Calculated properties

## Nb$_6$OsPt (111) (Pm-3)
r2SCAN results
electron work function: 3.70 eV

## Ge$_4$TeS$_3$ (P-1)
the single-layer tool (HSE06, on r2SCAN+D4's structure) results
E$_g$ (HSE06, freestanding monolayer): 2.02 eV

## YCu$_3$Ni$_4$O$_{12}$ (100) (Im-3)
r2SCAN results
E$_{surf}$: 1.61 J/m2

## MnNi4 (I4/m), (101) surface
r2SCAN results
E$_{surf}$: 2.40 J/m2

## beta-copper tetraborate
r2SCAN+U+rVV10 results
rigidity modulus: 146 GPa
Young's modulus E: 362 GPa

## Ag$_2$ZnGeTe$_4$ (I-4), Mn substituting for Ge
r2SCAN+rVV10, against HSE06's band edges results
acceptor level above the VBM: 0.09 eV
distance of the deepest charge transition level from the closer band edge: 0.23 eV
defect luminescence band maximum: 0.62 eV
defect capture barrier E$_b$ (classical): 1.97 eV

## Bi$_{12}$SnO$_{20}$ (I23)
r2SCAN results
formation energy per atom: -1.33 eV per atom

## Ni$_2$Ga$_3$Ge (R3m)
r2SCAN results
net magnetic moment μ: 0.00 μB per atom

## ZrMnFe (Amm2)
PBEsol results
theoretical density: 8.18 g/cc
formation energy ΔE$_{cp}$ relative to the most competing phases: 5 meV/atom
N(E$_F$): 1.02 per eV per atom

## Ga2Ti2O7 (P2/m), (001) surface
r2SCAN results
E$_{surf}$: 0.87 J/m2

## Cd$_4$Te$_6$O$_{13}$Cl$_6$ (P-1)
r2SCAN+rVV10 results
formation energy per atom: -1.26 eV per atom

## Ag$_2$BeSiS$_4$ (I-4)
r2SCAN+rVV10 results
rigidity modulus: 21 GPa
Young's modulus E: 59 GPa

## Y$_2$AgHg (111) (Fm-3m)
r2SCAN results
E$_{surf}$: 1.13 J/m2

## Ni3Pd (I4/mmm)
r2SCAN results
theoretical density: 9.99 g/cc
formation energy ΔE$_{cp}$ relative to the most competing phases: 48 meV/atom
cohesive energy of the solid: 4.47 eV per atom
N(E$_F$): 1.25 per eV per atom

## Hf$_2$MoC$_3$ (P-3m1), Se interstitial defect
r2SCAN results
change in total magnetization of the cell upon insertion of one Se atom: 0.00 μB

## AlB2-type ThNi$_2$ (0001), spin polarization neglected
PBEsol results
E$_{surf}$: 1.74 J/m2